Relaxed structures from a DFT study of these cases:
- an O vacancy with added Cl near the interface of Al2O3 on Al0.25Ga0.75N(0001)
- an O vacancy near the interface of Al2O3 on Al0.25Ga0.75N(0001)

They can include metastable forms and reference structures, such as a clean host or a free molecule. Learned potentials proposed many of the starting structures, and made any amorphous part.

A periodic cell (Al71ClGa56H4N75O78, charge +1), relaxed in r2SCAN:
285
Lattice="11.4785 0 0 -0.4415 11.47 0 -0.3357 -0.4538 23.5157" pbc="T T T"
N 3.479 0.884 0.017
N 5.565 3.176 0.038
N 2.517 4.001 0.129
N 10.933 4.799 0.118
N 7.829 5.496 0.067
N 0.79 10.089 0.063
N 0.345 1.679 0.194
N 8.71 2.398 0.153
N 4.701 6.291 0.199
N 6.907 8.593 0.187
N 6.523 0.16 0.313
N 1.723 7.079 0.276
N 10.026 7.843 0.339
N 3.931 9.325 0.252
N 9.102 10.918 0.342
Al 5.163 1.453 0.722
Ga 2.17 2.177 0.717
Ga 10.465 3.003 0.74
Ga 7.338 3.717 0.682
Ga 4.312 4.465 0.762
Ga 1.206 5.254 0.802
Ga 9.555 5.999 0.813
Ga 6.526 6.763 0.778
Al 3.474 7.569 0.842
Ga 0.344 8.35 0.849
Ga 2.552 10.62 0.758
Ga 10.946 11.335 0.807
Al 8.269 0.716 0.878
Ga 8.651 9.091 0.906
Al 5.649 9.834 0.855
N 5.162 1.379 2.667
N 2.146 2.154 2.693
N 10.509 2.955 2.696
N 7.388 3.715 2.683
N 4.309 4.48 2.721
N 6.513 6.788 2.736
N 3.389 7.547 2.731
N 5.65 9.88 2.744
N 2.542 10.655 2.721
N 8.229 0.669 2.757
N 1.231 5.293 2.755
N 9.601 6.001 2.767
N 0.386 8.294 2.792
N 8.713 9.079 2.823
N 10.941 11.356 2.751
Al 6.493 0.169 3.333
Al 3.436 0.917 3.327
Ga 0.36 1.683 3.34
Ga 8.727 2.46 3.335
Ga 5.628 3.177 3.305
Ga 2.542 3.961 3.324
Ga 7.821 5.489 3.35
Ga 4.744 6.27 3.344
Ga 3.861 9.351 3.34
Ga 10.944 4.73 3.363
Al 1.675 7.032 3.366
Ga 10.062 7.795 3.373
Ga 6.94 8.568 3.4
Ga 0.801 10.1 3.391
Ga 9.155 10.88 3.385
N 6.518 0.153 5.238
N 3.405 0.87 5.248
N 0.315 1.693 5.301
N 8.782 2.445 5.294
N 5.64 3.185 5.265
N 2.547 3.95 5.279
N 10.932 4.676 5.327
N 7.808 5.519 5.312
N 4.794 6.292 5.308
N 1.665 7.014 5.267
N 10.035 7.817 5.331
N 3.84 9.366 5.297
N 0.826 10.1 5.344
N 9.17 10.815 5.344
N 6.985 8.542 5.357
Ga 11.39 -0.108 5.945
Ga 8.281 0.654 5.911
Ga 5.174 1.402 5.89
Ga 2.101 2.167 5.921
Al 10.502 2.925 5.915
Ga 7.412 3.695 5.882
Ga 4.32 4.478 5.868
Ga 1.232 5.227 5.919
Ga 9.614 5.998 5.888
Al 6.529 6.786 5.896
Ga 3.429 7.561 5.898
Ga 0.349 8.3 5.926
Al 8.732 9.062 5.915
Ga 5.63 9.846 5.91
Al 2.552 10.608 5.917
N 5.165 1.408 7.846
N 10.5 2.858 7.823
N 7.442 3.641 7.836
N 4.281 4.459 7.817
N 9.642 5.969 7.839
N 6.542 6.784 7.797
N 8.756 9.064 7.823
N 2.573 10.575 7.825
N -0.051 -0.087 7.915
N 8.284 0.667 7.879
N 2.069 2.196 7.902
N 1.279 5.186 7.896
N 3.439 7.599 7.857
N 0.356 8.275 7.891
N 5.588 9.846 7.87
Al 8.758 2.406 8.441
Ga 5.634 3.196 8.418
Ga 10.947 4.66 8.437
Ga 7.854 5.458 8.373
Ga 4.751 6.264 8.374
Ga 6.968 8.604 8.428
Ga 6.503 0.163 8.506
Ga 3.401 0.894 8.497
Al 0.344 1.663 8.503
Al 2.588 3.928 8.462
Ga 1.699 7.003 8.48
Ga 10.057 7.755 8.469
Al 3.859 9.348 8.474
Ga 0.818 10.061 8.515
Ga 9.196 10.855 8.477
N 8.79 2.42 10.336
N 7.834 5.446 10.314
N 4.777 6.245 10.303
N 0.324 1.662 10.447
N 5.61 3.23 10.363
N 2.676 3.931 10.383
N 10.939 4.604 10.399
N 10.059 7.694 10.447
N 6.952 8.671 10.406
N 3.856 9.383 10.381
N 9.221 10.848 10.432
N 6.461 0.172 10.482
N 3.374 0.861 10.469
N 1.731 6.963 10.468
N 0.854 10.002 10.509
Ga 6.545 6.796 10.767
Ga 7.407 3.653 10.889
Ga 1.261 5.135 10.896
Ga 5.119 1.488 11.037
Al 10.477 2.876 11.03
Al 4.397 4.528 10.966
Ga 9.582 5.851 10.971
Ga 3.525 7.565 10.986
Ga 0.376 8.189 11.044
Ga 8.777 9.081 11.001
Al 5.582 9.883 11.028
Ga -0.043 -0.163 11.092
Ga 8.285 0.647 11.065
Ga 2.094 2.189 11.069
Al 2.558 10.586 11.12
H 8.346 0.629 12.602
O 7.334 3.357 12.741
O 1.204 4.837 12.727
O 4.752 4.753 12.721
O 9.395 5.859 12.849
O 3.916 7.452 12.794
O 9.47 9.054 12.806
O 5.279 9.9 12.767
O 4.718 2.041 12.871
O 10.398 2.905 12.864
Cl 6.907 7.015 12.914
O 2.585 10.88 12.903
O -0.169 11.055 12.938
O 1.835 2.298 13.018
O 0.209 7.597 12.973
Al 9.9 7.443 13.26
Al 5.695 3.404 13.616
Al 8.758 2.849 13.723
Al 0.474 3.472 13.722
Al 4.014 5.986 13.823
Al 0.885 6.171 13.822
Al 4.127 10.8 13.846
Al 5.164 8.388 13.877
Al 3.312 2.263 14.013
Al 10.625 9.82 13.999
Al 1.633 -0.044 14.166
O 8.617 1.319 14.64
O -0.372 5.185 14.612
O 2.429 6.137 14.661
O 4.097 3.659 14.839
O 5.512 0.409 14.873
Al 9.243 5.615 14.947
O 6.609 8.783 14.935
O 4.002 9.381 14.883
O 3.066 0.799 15.03
O 5.031 6.794 14.983
O 9.754 7.418 14.994
O 0.699 9.818 15.041
O 0.328 0.843 15.13
O 6.584 2.93 15.114
O 8.935 3.896 15.08
O 9.371 10.304 15.131
Al 10.035 0.556 15.402
Al 6.995 1.13 15.486
O 0.938 3.319 15.45
O 7.477 5.823 15.629
Al 7.868 9.602 15.812
Al 6.514 7.295 16.003
Al 7.397 4.117 16.248
Al 4.489 0.8 16.409
Al -0.073 4.74 16.365
Al 2.354 6.412 16.425
O 7.309 11.122 16.477
Al 0.534 1.953 16.628
Al 4.295 3.917 16.607
Al 4.011 9.076 16.595
O 2.471 8.163 16.707
Al 0.974 9.203 16.717
O 9.752 5.664 16.831
O 0.714 6.214 16.799
O 10.266 1.335 16.903
Al 9.706 7.472 16.883
O 8.05 8.184 16.868
O 6.12 1.387 17.092
O 3.78 2.316 17.148
O 10.802 8.84 17.244
O 5.868 4.416 17.284
O 3.223 5.169 17.317
O 5.286 7.975 17.252
O 3.94 10.706 17.33
O -0.202 3.443 17.587
O 8.442 3.729 17.703
Al 7.145 0.357 18
O 1.501 1.346 18.028
Al 9.564 2.443 18.053
O 1.542 9.851 18.334
Al 9.044 5.284 18.566
O 8.446 1.173 18.757
Al 3.26 2.263 18.847
O 9.724 7.154 18.819
Al 10.259 9.246 18.933
Al 5.043 7.601 18.965
Al 1.506 -0.063 19.121
Al 5.856 4.563 19.103
O 5.885 10.735 19.117
O 2.091 3.62 19.228
O 8.66 10.045 19.192
Al 4.073 10.595 19.246
O -0.652 10.953 19.175
Al 2.89 5.258 19.261
O 4.616 5.939 19.337
O 1.645 6.59 19.336
O 3.71 8.756 19.255
Al 0.268 3.399 19.373
O 3.385 0.547 19.492
O 10.551 2.097 19.536
O 10.609 4.874 19.506
Al 1.911 8.399 19.502
Al 9.837 0.416 19.592
O 4.77 3.19 19.561
O 7.503 5.161 19.587
Al -0.21 6.608 19.701
Al 7.094 9.627 19.734
O 6.484 8.031 19.806
O 0.089 8.465 19.928
O 1.559 -0.336 21.025
O 6.693 1.988 21.229
O 0.529 3.566 21.234
O 3.006 5.069 21.186
O 3.961 10.536 21.202
O 9.291 0.53 21.316
O 2.019 8.594 21.331
O 3.373 2.215 21.441
Al 5.207 2.847 21.436
O 5.773 4.682 21.414
O 8.909 3.776 21.473
Al 7.571 5.058 21.522
O 10.798 6.314 21.462
O 7.222 9.687 21.504
Al 3.159 0.387 21.558
O 8.001 6.854 21.61
O 4.803 7.572 21.591
O 10.005 9.202 21.631
Al 0.448 9.524 21.628
Al 10.564 4.486 21.721
Al 8.315 2.04 21.771
Al 2.22 3.575 21.766
Al 4.449 5.824 21.844
Al 6.607 8.003 21.757
Al 3.639 8.924 21.903
Al 9.606 7.473 22.032
Al 8.734 10.398 22.042
H 0.003 1.196 22.687
H 6.217 -0.312 22.803
H 1.353 6.647 22.77

A periodic cell (Al71ClGa56H4N75O78, charge +1), relaxed in r2SCAN:
285
Lattice="11.4785 0 0 -0.4415 11.47 0 -0.3357 -0.4538 23.5157" pbc="T T T"
N 3.476 0.888 0.019
N 5.563 3.18 0.041
N 2.514 4.003 0.129
N 10.932 4.798 0.117
N 7.826 5.497 0.068
N 0.787 10.092 0.064
N 0.341 1.683 0.196
N 8.705 2.4 0.152
N 4.697 6.293 0.207
N 6.903 8.593 0.189
N 6.52 0.163 0.317
N 1.72 7.083 0.277
N 10.024 7.846 0.329
N 3.931 9.329 0.261
N 9.1 10.922 0.336
Al 5.16 1.459 0.727
Ga 2.165 2.18 0.723
Ga 10.459 3.006 0.745
Ga 7.334 3.721 0.689
Ga 4.307 4.466 0.769
Ga 1.203 5.256 0.804
Ga 9.553 6.002 0.811
Ga 6.524 6.764 0.784
Al 3.47 7.573 0.849
Ga 0.339 8.353 0.85
Ga 2.548 10.626 0.762
Ga 10.942 11.34 0.808
Al 8.266 0.719 0.881
Ga 8.649 9.092 0.902
Al 5.65 9.837 0.864
N 5.152 1.388 2.671
N 2.134 2.164 2.698
N 10.497 2.965 2.699
N 7.38 3.724 2.69
N 4.298 4.488 2.729
N 6.504 6.796 2.742
N 3.379 7.556 2.737
N 2.533 10.666 2.723
N 8.22 0.679 2.76
N 1.22 5.302 2.755
N 9.591 6.011 2.767
N 0.376 8.305 2.791
N 8.703 9.088 2.82
N 5.643 9.889 2.751
N 10.93 11.368 2.751
Al 6.484 0.181 3.338
Al 3.425 0.929 3.333
Ga 0.347 1.694 3.348
Ga 8.718 2.47 3.345
Ga 5.619 3.187 3.311
Ga 2.527 3.971 3.333
Ga 3.85 9.363 3.343
Ga 10.932 4.74 3.369
Ga 7.812 5.499 3.358
Ga 4.734 6.28 3.353
Al 1.662 7.041 3.369
Ga 10.051 7.806 3.374
Ga 6.932 8.575 3.408
Ga 0.79 10.112 3.394
Ga 9.144 10.889 3.388
N 6.503 0.171 5.242
N 3.388 0.889 5.254
N 0.295 1.713 5.309
N 8.769 2.463 5.307
N 5.625 3.201 5.272
N 2.523 3.967 5.288
N 10.914 4.693 5.33
N 7.793 5.536 5.321
N 4.778 6.308 5.319
N 1.644 7.029 5.268
N 10.018 7.836 5.327
N 3.821 9.384 5.298
N 0.809 10.121 5.343
N 9.154 10.832 5.346
N 6.97 8.554 5.368
Ga 8.266 0.671 5.921
Ga 5.157 1.419 5.899
Ga 2.079 2.182 5.934
Al 10.488 2.948 5.937
Ga 7.397 3.712 5.894
Ga 4.299 4.489 5.868
Ga 1.206 5.247 5.936
Ga 9.602 6.019 5.892
Al 6.513 6.799 5.914
Ga 3.404 7.58 5.898
Ga 0.33 8.321 5.927
Al 8.72 9.08 5.921
Ga 5.611 9.864 5.907
Al 2.533 10.627 5.922
Ga 11.371 -0.088 5.953
N 7.422 3.665 7.849
N 4.248 4.469 7.813
N 9.629 6.004 7.833
N 6.518 6.795 7.829
N 8.74 9.09 7.827
N 2.551 10.599 7.828
N -0.075 -0.06 7.917
N 8.265 0.689 7.887
N 5.144 1.432 7.857
N 2.039 2.215 7.916
N 10.481 2.892 7.852
N 1.241 5.217 7.916
N 3.404 7.623 7.854
N 0.331 8.309 7.881
N 5.563 9.87 7.866
Ga 5.61 3.223 8.429
Ga 7.87 5.472 8.388
Ga 4.695 6.274 8.354
Ga 6.951 8.643 8.412
Ga 6.482 0.184 8.511
Ga 3.376 0.915 8.506
Al 0.315 1.68 8.532
Al 8.737 2.428 8.456
Al 2.549 3.953 8.465
Ga 10.903 4.704 8.489
Ga 1.656 7.044 8.496
Ga 10.047 7.781 8.492
Al 3.835 9.369 8.471
Ga 0.79 10.087 8.527
Ga 9.181 10.88 8.494
N 8.764 2.447 10.346
N 7.855 5.487 10.334
N 4.713 6.256 10.285
N 5.584 3.265 10.375
N 2.626 3.966 10.378
N 10.049 7.746 10.445
N 6.919 8.685 10.4
N 3.835 9.4 10.377
N 9.194 10.871 10.447
N 6.438 0.183 10.486
N 3.349 0.884 10.481
N 0.286 1.675 10.488
N 10.87 4.68 10.464
N 1.676 7.02 10.477
N 0.828 10.038 10.497
Ga 6.507 6.814 10.576
Ga 7.392 3.693 10.895
Ga 1.22 5.191 10.886
Ga 5.101 1.506 11.031
Al 10.446 2.921 11.045
Al 4.341 4.543 10.973
Ga 3.47 7.588 10.978
Ga 8.755 9.094 10.993
Al 5.555 9.895 11.028
Ga 8.263 0.671 11.07
Ga 2.062 2.221 11.065
Ga 0.328 8.251 11.136
Al 2.528 10.595 11.106
Ga -0.074 -0.178 11.166
Ga 9.555 5.99 11.156
H 8.292 0.691 12.605
O 7.317 3.394 12.745
O 4.624 4.729 12.747
O 1.144 5.011 12.721
Cl 6.564 6.737 12.791
O 3.804 7.471 12.809
O 9.11 8.995 12.822
O 5.265 9.868 12.781
O 4.718 2.008 12.866
O 10.394 2.983 12.874
O 2.558 10.792 12.897
O 1.851 2.437 12.992
O 9.164 6.129 13.025
O -0.241 10.781 12.984
O 0.238 7.91 13.055
Al 5.67 3.382 13.625
Al 8.745 2.847 13.739
Al 0.497 3.585 13.69
Al 8.4 7.676 13.681
Al 3.906 5.999 13.832
Al 0.797 6.386 13.787
Al 5.096 8.363 13.837
Al 10.652 9.279 13.941
Al 4.097 10.828 13.874
Al 3.295 2.207 13.995
Al 1.587 -0.272 14.178
O 8.686 1.282 14.624
O -0.348 5.316 14.628
O 2.346 6.179 14.688
O 6.966 8.54 14.697
O 5.565 0.412 14.845
O 4.127 3.574 14.855
Al 9.357 5.654 14.853
O 4.133 9.395 14.944
O 3.132 0.682 14.961
O 4.999 6.823 14.969
O 9.636 7.581 15.029
O 0.443 0.811 15.076
O 6.666 2.918 15.082
O 9.002 3.929 15.06
O 0.736 9.681 15.113
O 9.467 10.196 15.11
Al 10.165 0.455 15.268
O 0.89 3.35 15.419
Al 7.056 1.103 15.455
O 7.497 5.848 15.522
Al 7.982 9.559 15.839
Al 6.497 7.241 16.024
Al 7.472 4.132 16.195
Al 4.54 0.782 16.386
Al -0.089 4.737 16.364
O 7.259 11.018 16.424
Al 2.323 6.375 16.457
Al 0.551 1.932 16.573
Al 4.33 3.885 16.604
Al 3.987 9.069 16.648
O 10.304 1.284 16.791
O 9.731 5.681 16.809
O 2.478 8.124 16.754
Al 0.961 9.148 16.779
O 0.709 6.162 16.924
Al 9.642 7.47 16.948
O 7.968 8.167 16.951
O 6.17 1.371 17.059
O 3.807 2.279 17.132
O 5.914 4.438 17.236
O 5.304 7.981 17.231
O 3.246 5.133 17.3
O 10.78 8.806 17.301
O 3.95 10.711 17.342
O -0.212 3.407 17.56
O 8.474 3.701 17.671
Al 7.16 0.301 17.956
O 1.513 1.331 18.001
Al 9.603 2.389 17.963
O 1.549 9.831 18.362
Al 9.062 5.24 18.566
O 8.483 1.119 18.668
Al 3.252 2.246 18.819
O 9.707 7.112 18.849
Al 5.058 7.594 18.957
Al 10.27 9.237 18.984
Al 1.513 -0.068 19.119
Al 5.873 4.555 19.068
O 5.897 10.724 19.113
O 2.09 3.603 19.211
O 3.73 8.754 19.237
O 8.667 10.027 19.202
O -0.643 10.942 19.194
Al 2.912 5.231 19.261
O 4.635 5.931 19.306
Al 4.084 10.599 19.256
Al 0.267 3.374 19.352
O 1.681 6.574 19.367
O 3.385 0.544 19.496
O 10.551 2.071 19.493
O 4.767 3.2 19.528
O 10.631 4.849 19.49
Al 1.931 8.38 19.522
Al 9.838 0.405 19.582
O 7.514 5.129 19.576
Al -0.192 6.579 19.688
Al 7.1 9.612 19.737
O 6.49 8.018 19.808
O 0.103 8.434 19.943
O 1.566 -0.336 21.03
O 6.692 1.996 21.215
O 0.531 3.538 21.226
O 3.026 5.046 21.181
O 3.971 10.534 21.202
O 9.275 0.529 21.301
O 2.035 8.6 21.34
O 3.387 2.215 21.439
Al 5.206 2.855 21.425
O 5.774 4.682 21.416
O 8.915 3.769 21.471
Al 7.572 5.049 21.518
O 10.8 6.293 21.453
O 7.221 9.678 21.505
Al 3.164 0.388 21.561
O 8.002 6.844 21.606
O 4.802 7.565 21.59
O 10.006 9.2 21.616
Al 0.458 9.524 21.634
Al 10.572 4.47 21.721
Al 8.31 2.04 21.772
Al 2.221 3.563 21.766
Al 6.608 7.994 21.761
Al 4.451 5.818 21.857
Al 3.651 8.926 21.917
Al 9.612 7.462 22.017
Al 8.732 10.397 22.036
H 0.001 1.203 22.689
H 6.213 -0.31 22.807
H 1.35 6.649 22.771

A periodic cell (Al71ClGa56H4N75O78, charge +1), relaxed in HSE06:
285
Lattice="11.4785 0 0 -0.4415 11.47 0 -0.3357 -0.4538 23.5157" pbc="T T T"
N 3.487 0.888 0.019
N 5.573 3.183 0.047
N 2.526 4.002 0.126
N 10.945 4.798 0.121
N 7.837 5.497 0.074
N 0.799 10.094 0.068
N 0.353 1.683 0.204
N 8.717 2.4 0.159
N 4.707 6.294 0.21
N 6.914 8.594 0.192
N 6.53 0.163 0.323
N 1.731 7.084 0.283
N 10.036 7.847 0.33
N 3.941 9.331 0.261
N 9.112 10.923 0.336
Al 5.17 1.46 0.729
Ga 2.178 2.181 0.725
Ga 7.344 3.721 0.691
Ga 10.472 3.006 0.75
Ga 4.316 4.467 0.77
Ga 1.217 5.257 0.805
Ga 9.565 6.002 0.81
Ga 6.534 6.766 0.785
Ga 2.561 10.627 0.763
Ga 10.953 11.342 0.812
Al 8.277 0.719 0.884
Al 3.481 7.574 0.852
Ga 0.351 8.354 0.852
Ga 8.66 9.095 0.902
Al 5.66 9.837 0.866
N 5.163 1.39 2.673
N 2.146 2.166 2.7
N 10.509 2.966 2.704
N 7.391 3.725 2.692
N 4.308 4.49 2.73
N 6.515 6.797 2.743
N 3.392 7.558 2.74
N 2.544 10.668 2.723
N 8.233 0.679 2.762
N 1.232 5.301 2.756
N 9.603 6.012 2.767
N 0.386 8.307 2.793
N 8.714 9.088 2.82
N 5.653 9.888 2.753
N 10.941 11.368 2.754
Al 6.494 0.181 3.336
Al 3.435 0.929 3.334
Ga 0.358 1.695 3.349
Ga 8.729 2.471 3.345
Ga 5.63 3.188 3.311
Ga 2.54 3.973 3.336
Ga 3.86 9.366 3.343
Ga 10.943 4.742 3.369
Ga 7.823 5.501 3.357
Ga 4.746 6.282 3.353
Al 1.672 7.042 3.369
Ga 10.062 7.806 3.374
Ga 6.944 8.576 3.407
Ga 0.802 10.114 3.395
Ga 9.155 10.888 3.389
N 6.514 0.172 5.241
N 3.398 0.891 5.255
N 0.306 1.714 5.309
N 8.779 2.464 5.307
N 5.636 3.202 5.271
N 2.535 3.968 5.289
N 10.925 4.696 5.33
N 7.804 5.537 5.32
N 4.789 6.309 5.32
N 1.655 7.03 5.268
N 10.03 7.836 5.327
N 3.833 9.385 5.297
N 0.819 10.123 5.343
N 9.166 10.833 5.346
N 6.98 8.556 5.367
Ga 8.278 0.672 5.918
Ga 5.168 1.42 5.895
Ga 2.089 2.185 5.934
Al 10.499 2.949 5.934
Ga 7.407 3.714 5.892
Ga 4.31 4.49 5.868
Ga 1.218 5.246 5.935
Ga 9.611 6.021 5.892
Al 6.524 6.8 5.913
Ga 3.416 7.582 5.896
Ga 0.342 8.323 5.926
Al 8.731 9.081 5.921
Ga 5.622 9.866 5.905
Al 2.544 10.628 5.92
Ga 11.383 -0.086 5.953
N 10.493 2.895 7.849
N 7.431 3.668 7.847
N 4.259 4.471 7.812
N 9.64 6.005 7.832
N 6.529 6.797 7.829
N 8.751 9.092 7.827
N 2.562 10.601 7.826
N -0.064 -0.058 7.917
N 8.275 0.69 7.885
N 5.155 1.434 7.854
N 2.05 2.216 7.915
N 1.252 5.219 7.915
N 3.416 7.624 7.852
N 0.342 8.311 7.879
N 5.576 9.873 7.863
Al 8.748 2.431 8.448
Ga 5.62 3.224 8.426
Ga 7.881 5.474 8.386
Ga 4.706 6.275 8.353
Ga 6.961 8.644 8.407
Ga 6.492 0.186 8.507
Ga 3.387 0.916 8.502
Al 0.325 1.683 8.53
Al 2.56 3.955 8.463
Ga 10.915 4.704 8.486
Ga 1.668 7.046 8.494
Ga 10.058 7.783 8.487
Al 3.847 9.372 8.464
Ga 0.803 10.088 8.524
Ga 9.193 10.883 8.492
N 8.774 2.453 10.336
N 7.864 5.49 10.332
N 4.725 6.257 10.284
N 5.594 3.266 10.372
N 2.636 3.968 10.376
N 10.06 7.748 10.441
N 6.93 8.685 10.396
N 3.846 9.402 10.371
N 9.207 10.873 10.444
N 6.45 0.186 10.482
N 3.36 0.888 10.476
N 0.297 1.676 10.486
N 10.881 4.684 10.459
N 1.688 7.021 10.473
N 0.84 10.038 10.494
Ga 6.518 6.816 10.576
Ga 7.402 3.695 10.892
Ga 1.23 5.192 10.883
Ga 5.112 1.507 11.024
Al 10.456 2.925 11.038
Al 4.354 4.543 10.972
Ga 3.482 7.589 10.97
Ga 8.766 9.095 10.99
Al 5.564 9.898 11.022
Ga 8.277 0.678 11.056
Ga 2.073 2.224 11.062
Ga 0.34 8.251 11.132
Al 2.54 10.599 11.1
Ga -0.061 -0.177 11.161
Ga 9.563 5.993 11.151
H 8.314 0.723 12.597
O 7.324 3.39 12.739
O 1.146 5.009 12.717
O 4.633 4.728 12.752
Cl 6.575 6.742 12.792
O 3.824 7.48 12.799
O 9.127 8.993 12.818
O 5.271 9.877 12.775
O 4.732 2.004 12.858
O 10.401 2.985 12.866
O 2.569 10.796 12.891
O 1.868 2.441 12.99
O 9.172 6.135 13.022
O -0.224 10.781 12.981
O 0.251 7.906 13.051
Al 5.681 3.373 13.625
Al 8.75 2.846 13.736
Al 0.503 3.584 13.684
Al 8.418 7.677 13.679
Al 3.929 6.016 13.82
Al 0.809 6.382 13.784
Al 5.109 8.375 13.83
Al 10.669 9.281 13.935
Al 4.102 10.836 13.874
Al 3.313 2.195 13.987
Al 1.157 11.191 14.177
O 8.704 1.281 14.621
O -0.339 5.318 14.622
O 2.367 6.176 14.674
O 6.986 8.544 14.69
O 5.579 0.415 14.841
Al 9.367 5.658 14.849
O 4.151 3.546 14.859
O 4.15 9.402 14.942
O 3.152 0.671 14.951
O 5.015 6.84 14.961
O 9.644 7.58 15.03
O 0.461 0.803 15.082
O 6.691 2.914 15.075
O 9.009 3.936 15.051
O 0.745 9.675 15.112
O 9.487 10.198 15.102
Al 10.182 0.456 15.266
Al 7.073 1.1 15.449
O 0.878 3.345 15.414
O 7.507 5.851 15.529
Al 8.006 9.556 15.828
Al 6.513 7.251 16.015
Al 7.49 4.133 16.192
Al 4.562 0.776 16.384
Al -0.082 4.734 16.357
Al 2.342 6.365 16.447
O 7.281 11.014 16.412
Al 0.561 1.932 16.575
Al 4.348 3.87 16.607
Al 4 9.064 16.643
O 2.492 8.117 16.744
O 10.319 1.29 16.784
O 9.745 5.677 16.803
Al 0.971 9.132 16.773
O 0.728 6.155 16.905
Al 9.649 7.464 16.948
O 7.981 8.171 16.944
O 6.191 1.359 17.052
O 3.826 2.266 17.139
O 5.929 4.423 17.237
O 5.317 7.979 17.23
O 3.263 5.123 17.293
O 10.791 8.797 17.302
O 3.965 10.705 17.341
O -0.195 3.408 17.562
O 8.493 3.701 17.667
Al 7.182 0.288 17.945
O 1.523 1.334 18.007
Al 9.619 2.388 17.96
O 1.553 9.821 18.357
Al 9.077 5.234 18.567
O 8.502 1.109 18.656
Al 3.264 2.243 18.824
O 9.717 7.096 18.842
Al 5.068 7.596 18.956
Al 10.291 9.245 18.98
Al 1.528 -0.072 19.116
Al 5.885 4.553 19.067
O 5.914 10.719 19.106
O 2.104 3.601 19.218
O 3.737 8.752 19.234
O 8.686 10.023 19.214
O -0.63 10.946 19.195
Al 2.926 5.228 19.26
O 4.647 5.932 19.299
Al 4.098 10.594 19.252
Al 0.279 3.372 19.351
O 1.688 6.572 19.363
O 3.395 0.538 19.493
O 10.558 2.074 19.491
O 4.777 3.204 19.532
O 10.643 4.845 19.492
Al 1.937 8.377 19.521
Al 9.85 0.408 19.584
O 7.527 5.119 19.578
Al -0.187 6.575 19.688
Al 7.115 9.612 19.742
O 6.493 8.025 19.814
O 0.109 8.429 19.944
O 1.581 -0.342 21.027
O 6.705 2.011 21.225
O 0.543 3.541 21.225
O 3.041 5.045 21.18
O 3.98 10.531 21.198
O 9.282 0.531 21.301
O 2.043 8.598 21.338
O 3.4 2.211 21.437
Al 5.216 2.861 21.429
O 5.784 4.687 21.42
O 8.927 3.77 21.481
Al 7.583 5.047 21.522
O 10.802 6.29 21.451
O 7.237 9.675 21.508
Al 3.176 0.383 21.559
O 8.009 6.845 21.61
O 4.811 7.565 21.594
O 10.022 9.2 21.625
Al 0.471 9.525 21.638
Al 10.583 4.469 21.723
Al 8.319 2.043 21.781
Al 2.235 3.563 21.76
Al 6.617 7.994 21.764
Al 4.462 5.818 21.861
Al 3.659 8.925 21.915
Al 9.62 7.462 22.019
Al 8.746 10.397 22.035
H 0.011 1.205 22.7
H 6.224 -0.312 22.815
H 1.367 6.654 22.78
